Simulation summary

According to MACE-MPA-0 (machine-learned potential), the (110) facet of cubic Ba₂LaRhO₆ in Fm3̄m, cubic (6.0 Å film) has a surface energy σ of 0.96 J/m². At the PBEsol level, the (001) surface of Pt4Cu5 in I4/mmm (5.7 Å film) shows a surface energy σ of 2.15 J/m².